We ran r²SCAN+rVV10 on the reaction CoCp2 → C10H9Co* + H* (by C-H scission, and then H2O leaves to the gas, taking the surface's OH with it; CoCp2 = bis(cyclopentadienyl)cobalt) on disordered RuO2/Ru(0001) with 3.8 OH nm⁻², a stand-in for ruthenium's native oxide (in-plane cell area 1.57 nm²) (remark: this method missed its lab check on barriers; crowded by its periodic images; one patch of a glass that a learned potential made; the adsorbed molecule is an ion) and found that its ΔE‡ (from the adsorbed state) is 1.34 eV.
We ran r²SCAN+rVV10 on the reaction [C4H11O3Si]* + HfCl4 → Cl* + [C4H11O3Si]HfCl3* at a full inhibitor layer of butyltrihydroxysilane (bound by Si(nBu)(OH)3 → SiC4H11O3* + ½ H2; 5.1 per nm²), less one molecule per cell, on pristine Ru(0001) (in-plane cell area 1.57 nm²) (remark: not checked against measurements; a higher saddle may lie on the way; the reference layer relaxed to a lower form; the top may be a constrained point on the way into the layer) and found that its apparent barrier (transition state vs. separated reactants) is 0.12 eV.
When ZrCl4 adsorbed on a full inhibitor layer of aniline (bound by aniline + OH* → C6H6N* + H2O; 4.2 per nm²) on amorphous HfO2 with 6.7 OH per nm² (1.19 nm² cell) is calculated with r²SCAN+rVV10 (remark: not checked against measurements; one patch of a glass that a learned potential made), the adsorption energy of the intact molecule, negative when bound is -0.65 eV.
We ran rev-vdW-DF2//r²SCAN+rVV10 on the reaction Ru(EtCp)2 → C14H17Ru* + H* (by C-H scission, on the surface's metal atoms; Ru(EtCp)2 = bis(ethylcyclopentadienyl)ruthenium) at a full inhibitor layer of 1-octanethiol (bound by OctSH → C8H17S* + ½ H2; 5.6 per nm²) on clean (100) surface of TiN (in-plane cell area 1.78 nm²) (remark: not checked against measurements; from a constrained structure, not a true saddle; its electronic state is in doubt) and found that its ΔE‡ (from the adsorbed state) is 7.32 eV.
We ran transition-state theory on r²SCAN+rVV10 on the reaction C3H9OSi* + H* → C3H10OSi at a full inhibitor layer of (dimethylamino)trimethylsilane (bound by SiMe3(NMe2) + H* → SiC3H9* + C2H7N; 2.8 per nm²) on hydroxylated (0001) face of hexagonal wurtzite ZnO with OH in bridging positions at 5.6 groups per nm² (in-plane cell area 1.44 nm²) (remark: this method missed its lab check on layers' densities and losses; the polar slab has an unscreened field) and found that its Ea for desorption of the gaseous product (Arrhenius, 250 °C) is 1.50 eV, its log10 of the prefactor of desorption of the gaseous product in s⁻¹ at 250 °C is 18.2 and its base-10 logarithm of the product desorption rate constant in s⁻¹ at 250 °C is 3.8.
We ran transition-state theory on optB88-vdW//r²SCAN+rVV10 on the reaction [C5H13O2Si]* + Ru(PhEt)(Et-chd) → [C5H13O2Si]Ru(PhEt)* + Et-chd (Ru(PhEt)(Et-chd) = (1-ethyl-1,4-cyclohexadiene)(ethylbenzene)ruthenium) at a full inhibitor layer of trimethoxy(propyl)silane (bound by Si(nPr)(OMe)3 + H* → SiC5H13O2* + CH4O; 2.8 per nm²) on amorphous SiO2 with 4.1 OH per nm² (1.45 nm² cell, gas at 10 Pa) (remark: not checked against measurements; from a constrained structure, not a true saddle; one patch of a glass that a learned potential made; the constraint may raise the top; the slab has a lower form; the true top may be higher; with estimated vibrations) and found that its common logarithm of the forward reaction rate coefficient (per second, from the adsorbed state) at 250 °C is -15.8.
When the reaction O-H* + MoO2Cl2 → O-MoO2Cl* + HCl at a full inhibitor layer of acetylacetone (enol) (bound by Hacac + OH* → C5H7O2* + H2O; 2.8 per nm²) on wurtzite CoO(0001) with 5.7 bridging OH per nm² (a model of native cobalt oxide) (A = 1.40 nm², P = 10 Pa) is calculated with transition-state theory on HSE06-D3(BJ)//r²SCAN+rVV10 (remark: not checked against measurements; from a constrained structure, not a true saddle; its electronic state is in doubt; the top may be a constrained point on the way into the layer; the true top may be higher; with estimated vibrations), the common logarithm of the forward reaction rate coefficient (per second, from the adsorbed state) at 400 °C is -4.6 and the log10 γ (γ = reaction probability per collision) at 400 °C is -4.5.
We ran transition-state theory on rev-vdW-DF2//r²SCAN+rVV10 on the reaction Ru(PhEt)* + H2 → Ru(PhEt)(H2) (which leaves the surface, with the co-reactant's H-H bond parted) on amorphous Si3N4 with 4.3 NH2 and 4.3 NH per nm², carrying the product of Ru(PhEt)(Et-chd) → Ru(PhEt)* + Et-chd (A = 1.16 nm², P = 10 Pa) (remark: not checked against measurements; a higher saddle may lie on the way; a lower path may exist; a spin crossing wasn't calculated; an upper limit; includes a rearrangement of the surface; its edge-sharing tetrahedra may be unusually reactive; its electronic state is in doubt; one patch of a glass that a learned potential made; the precursor's own reaction is doubtful; the reference surface relaxed to a lower form; the slab has a lower form; the surface rearranged as it relaxed) and found that its Arrhenius Ea of the reaction from the adsorbed state at 250 °C is 0.25 eV and its common logarithm of the forward reaction rate coefficient (per second, from the adsorbed state) at 250 °C is 8.4.
We ran transition-state theory on r²SCAN+rVV10 (no better than guessing on published processes) on the initial uptake of (2,4-dimethylpentadienyl)(ethylcyclopentadienyl)ruthenium with no inhibitor on OH-terminated amorphous WO3 (4.1 groups/nm², a model for natively oxidized W) compared to OH-terminated amorphous SiO2 (4.1 groups/nm²) (precursor pressure of 10 Pa) (remark: this method missed its lab check on sticking probabilities; first steps on ideal surfaces, not a film's selectivity; one patch of a glass that a learned potential made; the slab has a lower form; this approach missed its lab check on selectivity; uptake on SiO2 is rough) and found that its log10 of the uptake rate ratio, surface-oxidized W versus SiO2, 250 °C is 6.3 and its log10 of the uptake rate ratio, surface-oxidized W versus SiO2, 350 °C is 5.2.
When the reaction Mo(NtBu)2(NMe2)2 → Mo(NtBu)(NMe2)2* + NtBu* (Mo(NtBu)2(NMe2)2 = bis(tert-butylimido)bis(dimethylamido)molybdenum) at a full inhibitor layer of butanethiol (bound by BuSH → C4H9S* + ½ H2; 6.1 per nm²), less one molecule per cell, on pristine W(110) (A = 1.48 nm², P = 10 Pa) is calculated with transition-state theory on rev-vdW-DF2//r²SCAN+rVV10 (remark: not checked against measurements; a surface atom is drawn up, over an unknown barrier; from a constrained structure, not a true saddle; its electronic state is in doubt; the final products' energy is unknown; the reference layer relaxed to a lower form; with estimated vibrations), the log10 of the net turnover frequency in s⁻¹ at 150 °C, neglecting competing reactions is -93.0, the log10 of the net turnover frequency in s⁻¹ at 250 °C, neglecting competing reactions is -76.5 and the log10 of the net turnover frequency in s⁻¹ at 350 °C, neglecting competing reactions is -65.3.
When the reaction Si-H* + Hf(NEtMe)4 → Si-Hf(NEtMe)3* + HNEtMe (Hf(NEtMe)4 = tetrakis(ethylmethylamido)hafnium) on SiC (4H polytype, (0001) surface, one H bound to each top Si) (in-plane cell area 1.56 nm²) is calculated with optB88-vdW//r²SCAN+rVV10 (remark: not checked against measurements; on the hexagonally stacked one of this polytype's two terraces), the ΔE_rxn (separated reactants → adsorbed products) is -0.10 eV, the E(separated products) − E(separated reactants) is 0.51 eV, the energy of the separated products relative to the separated reactants, with surface annealing is 0.15 eV and the energy of desorption of the volatile product is 0.61 eV.
When the reaction [C6H6N]* + GaCl3 → Cl* + [C6H6N]GaCl2 at a full inhibitor layer of aniline (bound by aniline + OH* → C6H6N* + H2O; 4.5 per nm²) on amorphous Al2O3 surface bearing 7.2 OH groups per nm² (A = 1.11 nm², P = 10 Pa) is calculated with transition-state theory on ωB97M-V//r²SCAN+rVV10 (remark: not checked against measurements; an unconfirmed saddle; one patch of a glass that a learned potential made; the slab has a lower form; with estimated vibrations), the common logarithm of the forward reaction rate coefficient (per second, from the adsorbed state) at 250 °C is -1.4.
We ran r²SCAN+rVV10 on the reaction Ge-H* + Ru(EtCp)2 → Ge-Ru(EtCp)* + EtCpH (Ru(EtCp)2 = bis(ethylcyclopentadienyl)ruthenium) at a full inhibitor layer of (dimethylamino)trimethylsilane (bound by SiMe3(NMe2) + H* → SiC3H9* + C2H7N; 3.3 per nm²), less one molecule per cell, on Si0.5Ge0.5(100) carrying OH on the Si and H on the Ge of each dimer, alternately on either side of the row (in-plane cell area 1.22 nm²) (remark: not checked against measurements; a higher saddle may lie on the way; from a constrained structure, not a true saddle; one random arrangement of the alloy) and found that its apparent barrier (transition state vs. separated reactants) is 2.75 eV, its ΔE‡ (from the adsorbed state) is 3.68 eV and its ΔETS, inhibited minus uninhibited surface, each at its best site is 1.65 eV.
We ran r²SCAN+rVV10 on the reaction MoCl5 → MoCl4* + Cl* at a full inhibitor layer of bis(dimethylamino)dimethylsilane (bound by SiMe2(NMe2)2 + H* → SiC4H12N* + C2H7N; 2.0 per nm²) on model native oxide of Mo: a-MoO3, 4.1 OH nm⁻² (in-plane cell area 1.46 nm²) (remark: an unconfirmed saddle; one patch of a glass that a learned potential made) and found that its Bader partial charge on the reacting O atom in the transition-state structure is -0.97 e and its Bader partial charge on the reacting Cl atom in the transition-state structure is -0.60 e.
We ran rev-vdW-DF2//r²SCAN+rVV10 on the reaction Mo(PhEt)2 → MoC8H10* + C8H10* (Mo(PhEt)2 = bis(ethylbenzene)molybdenum) on pristine Cu(111) (in-plane cell area 1.48 nm²) (remark: r2SCAN+rVV10 missed its lab check on barriers; a structure isn't fully relaxed; the path was followed in a higher electronic state; the saddle may be that of another motion) and found that its apparent barrier (transition state vs. separated reactants) is 0.23 eV.
We ran transition-state theory on ωB97M-V//r²SCAN+rVV10 on the reaction [C4H9S]* + HfCl4 → Cl* + [C4H9S]HfCl3 at a full inhibitor layer of butanethiol (bound by BuSH + OH* → C4H9S* + H2O; 5.8 per nm²), less one molecule per cell, on hydroxylated hexagonal La2O3(0001), with 10.0 OH per nm² (1.20 nm² cell, gas at 10 Pa) (remark: not checked against measurements; from a constrained structure, not a true saddle; other bonds change too; the slab has a lower form; the surface has many forms, and lower ones may exist; the true top may be higher; with estimated vibrations) and found that its common logarithm of the forward reaction rate coefficient (per second, from the adsorbed state) at 250 °C is 2.6.
When the reaction [C12H28NSi]* + MoO2Cl2 → Cl* + [C12H28NSi]MoO2Cl* at a full inhibitor layer of (dimethylamino)dimethyl(octyl)silane (bound by SiMe2(nOct)(NMe2) → SiC12H28N* + ½ H2; 2.6 per nm²) on pristine Mo(110) (in-plane cell area 1.54 nm²) is calculated with rev-vdW-DF2//r²SCAN+rVV10 (remark: not checked against measurements; the top may be a constrained point on the way into the layer), the apparent barrier (transition state vs. separated reactants) is 0.33 eV.
When the reaction MoO2(acac)2 → MoC10H14O5* + O* (MoO2(acac)2 = bis(acetylacetonato)dioxomolybdenum) on silicon (100) surface, 2×1 dimer reconstruction, with one hydrogen atom on each dimer atom (A = 2.36 nm², P = 10 Pa) is calculated with transition-state theory on r²SCAN+rVV10 (remark: this method missed its lab check on sticking probabilities; other bonds change too; the product can fall back, so it assumes a further step that takes 1 s), the log10 of the net turnover frequency in s⁻¹ at 150 °C, neglecting competing reactions is -1.2, the log10 of the net turnover frequency in s⁻¹ at 250 °C, neglecting competing reactions is -1.6, the log10 of the net turnover frequency in s⁻¹ at 350 °C, neglecting competing reactions is -3.3 and the log10 of the net turnover frequency in s⁻¹ at 450 °C, neglecting competing reactions is -4.9.
We ran transition-state theory on r²SCAN+rVV10 on the reaction O-H* + Hf(MeCp)2Me(OMe) → O-Hf(MeCp)2(OMe)* + CH4 (Hf(MeCp)2Me(OMe) = methoxo(methyl)bis(methylcyclopentadienyl)hafnium) on amorphous InGaZnO4 surface bearing 6.9 OH groups per nm² (A = 1.16 nm², P = 10 Pa) (remark: this method missed its lab check on sticking probabilities; one patch of a glass that a learned potential made; the slab has a lower form) and found that its log10(A / s⁻¹) for the reaction from the adsorbed state at 250 °C is 12.7 and its common logarithm of the forward reaction rate coefficient (per second, from the adsorbed state) at 250 °C is 8.0.
When the reaction Hf(OtBu)4 → C16H35HfO4* + H* (by C-H scission; Hf(OtBu)4 = tetrakis(tert-butoxo)hafnium) on bare NiAl(110) (0.92 nm² cell, gas at 10 Pa) is calculated with transition-state theory on r²SCAN+rVV10 (remark: this method missed its lab check on sticking probabilities; crowded by its periodic images), the Arrhenius Ea of the reaction from the adsorbed state at 250 °C is 0.74 eV, the log10(A / s⁻¹) for the reaction from the adsorbed state at 250 °C is 12.7, the common logarithm of the forward reaction rate coefficient (per second, from the adsorbed state) at 250 °C is 5.6, the log10 of the rate constant of the reverse reaction in s⁻¹ at 250 °C is 10.6 and the log10 γ (γ = reaction probability per collision) at 250 °C is -0.7.
We ran optB88-vdW//r²SCAN+rVV10 on the reaction Ru(acac)2(CO)2 → RuC12H14O6* (in which its C bonds to the surface's O; Ru(acac)2(CO)2 = bis(acetylacetonato)dicarbonylruthenium) on hydroxylated monoclinic ZrO2(-111), with 4.5 bridging OH per nm² (1.33 nm² cell) (remark: not checked against measurements) and found that its ΔE_rxn (separated reactants → adsorbed products) is -1.37 eV.
When the reaction Hf(OiPr)4 → Hf(OiPr)3* + OiPr* (Hf(OiPr)4 = tetraisopropoxohafnium) on pristine Pt(111) (in-plane cell area 1.67 nm²) is calculated with r²SCAN+rVV10 (remark: this method missed its lab check on barriers; the saddle may be that of another motion), the apparent barrier (transition state vs. separated reactants) is -2.19 eV.